When the gas-phase reaction AlMe3(AsH3) → AlMe3 + AsH3 is calculated with r2SCAN-D4//PBE0-D3(BJ) (remark: this method missed its lab check), the reaction enthalpy for bond cleavage at 298 K is 32.5 kJ mol⁻¹. We ran ωB97M(2)//PBE0-D3(BJ) on the gas-phase reaction BiMe2Cl → BiMe2 + Cl (remark: not checked against measurements) and found that its reaction enthalpy for bond cleavage at 298 K is 327.0 kJ mol⁻¹. When the gas-phase reaction Al(OH)3 → Al(OH)2 + OH is calculated with r2SCAN-D4//PBE0-D3(BJ) (remark: not checked against measurements), the reaction enthalpy for bond cleavage at 298 K is 516.2 kJ mol⁻¹. We ran r2SCAN-D4//PBE0-D3(BJ) on the gas-phase reaction PH2I → PH2 + I and found that its reaction enthalpy for bond cleavage at 298 K is 203.4 kJ mol⁻¹. When the gas-phase reaction SbMe2Cl → SbMe2 + Cl is calculated with CCSD(T)//PBE0-D3(BJ), the reaction enthalpy for bond cleavage at 298 K is 339.2 kJ mol⁻¹. We ran CCSD(T)//PBE0-D3(BJ) on the gas-phase reaction Ti(NH2)2(NMe2)2 → Ti(NH2)2(NMe2) + NMe2 (remark: not checked against measurements) and found that its reaction enthalpy for bond cleavage at 298 K is 336.4 kJ mol⁻¹. When the gas-phase reaction Mo(CO)5(thf) → Mo(CO)5 + THF (thf: tetrahydrofuran) is calculated with r2SCAN-D4//PBE0-D3(BJ) (remark: this method missed its lab check), the reaction enthalpy for bond cleavage at 298 K is 106.3 kJ mol⁻¹. When the gas-phase reaction CuCp(PH3) → CuCp + PH3 is calculated with r2SCAN-D4//PBE0-D3(BJ) (remark: this method missed its lab check), the reaction enthalpy for bond cleavage at 298 K is 213.2 kJ mol⁻¹. We ran CCSD(T)//PBE0-D3(BJ) on the gas-phase reaction MoO2 → MoO + O (remark: not checked against measurements; a large T1 diagnostic) and found that its reaction enthalpy for bond cleavage at 298 K is 625.9 kJ mol⁻¹. We ran r2SCAN-D4//PBE0-D3(BJ) on the gas-phase reaction SiH3(NHiPr) → SiH3 + NHiPr (remark: not checked against measurements) and found that its reaction enthalpy for bond cleavage at 298 K is 370.8 kJ mol⁻¹. When the gas-phase reaction Cu(dmamp) → Cu + dmamp (dmamp: 1-dimethylamino-2-methyl-2-propoxo) is calculated with ωB97M-V//PBE0-D3(BJ) (remark: not checked against measurements), the reaction enthalpy for bond cleavage at 298 K is 304.8 kJ mol⁻¹, the free energy change ΔG for the reaction at 298 K, 1 bar is 261 kJ mol⁻¹, the free energy change ΔG for the reaction at 500 K, 1 bar is 230 kJ mol⁻¹ and the free energy change ΔG for the reaction at 700 K, 1 bar is 201 kJ mol⁻¹. When the gas-phase reaction Co(CO)2(NO)(py) → Co(CO)(NO)(py) + CO (py: pyridine) is calculated with r2SCAN-D4//PBE0-D3(BJ) (remark: this method missed its lab check; the functionals disagree widely; the program warned about an electronic state), the reaction enthalpy for bond cleavage at 298 K is 168.2 kJ mol⁻¹. We ran r2SCAN-D4//PBE0-D3(BJ) on the gas-phase reaction MoHF5 → MoF5 + H (remark: not checked against measurements) and found that its reaction enthalpy for bond cleavage at 298 K is 143.9 kJ mol⁻¹. We ran PBE0-D3(BJ) on the gas-phase reaction MoO2(OH)2 → MoO2(OH) + OH (remark: not checked against measurements) and found that its reaction enthalpy for bond cleavage at 298 K is 444.3 kJ mol⁻¹ and its molar reaction entropy Δ_rS_m at 298 K and 1 bar is 168 J/(mol K). We ran r2SCAN-D4//PBE0-D3(BJ) on the gas-phase reaction Hf(NMe2)3(StBu) → Hf(NMe2)3 + StBu (remark: not checked against measurements) and found that its reaction enthalpy for bond cleavage at 298 K is 384.8 kJ mol⁻¹. We ran PBE0-D3(BJ) on the gas-phase reaction GaF2(OH) → GaF(OH) + F (remark: not checked against measurements) and found that its reaction enthalpy for bond cleavage at 298 K is 493.3 kJ mol⁻¹ and its molar reaction entropy Δ_rS_m at 298 K and 1 bar is 136 J/(mol K). When the gas-phase reaction TiCl3(NH2) → TiCl3 + NH2 is calculated with ωB97M(2)//PBE0-D3(BJ) (remark: not checked against measurements), the reaction enthalpy for bond cleavage at 298 K is 335.9 kJ mol⁻¹. We ran r2SCAN-D4//PBE0-D3(BJ) on the gas-phase reaction SiMe3I → SiMe3 + I and found that its reaction enthalpy for bond cleavage at 298 K is 326.7 kJ mol⁻¹. When the gas-phase reaction InF2Cl → InFCl + F is calculated with CCSD(T)//PBE0-D3(BJ) (remark: not checked against measurements), the reaction enthalpy for bond cleavage at 298 K is 431.1 kJ mol⁻¹. When the gas-phase reaction AgCp → Ag + Cp is calculated with r2SCAN-D4//PBE0-D3(BJ) (remark: not checked against measurements), the reaction enthalpy for bond cleavage at 298 K is 147.5 kJ mol⁻¹. We ran ωB97M(2)//PBE0-D3(BJ) on the gas-phase reaction SnF2 → SnF + F (remark: spin-orbit coupling is treated only roughly) and found that its reaction enthalpy for bond cleavage at 298 K is 507.8 kJ mol⁻¹. We ran PBE0-D3(BJ) on the gas-phase reaction SiH3(OiPr) → SiH3 + OiPr (remark: not checked against measurements) and found that its reaction enthalpy for bond cleavage at 298 K is 437.3 kJ mol⁻¹ and its molar reaction entropy Δ_rS_m at 298 K and 1 bar is 158 J/(mol K). When the gas-phase reaction InCpCl2 → InCl2 + Cp is calculated with ωB97M-V//PBE0-D3(BJ) (remark: not checked against measurements), the reaction enthalpy for bond cleavage at 298 K is 215.8 kJ mol⁻¹, the free energy change ΔG for the reaction at 298 K, 1 bar is 160 kJ mol⁻¹, the free energy change ΔG for the reaction at 500 K, 1 bar is 120 kJ mol⁻¹ and the free energy change ΔG for the reaction at 700 K, 1 bar is 81 kJ mol⁻¹. When the gas-phase reaction ZrF4(AsH3) → ZrF4 + AsH3 is calculated with CCSD(T)//PBE0-D3(BJ) (remark: not checked against measurements), the reaction enthalpy for bond cleavage at 298 K is 29.0 kJ mol⁻¹.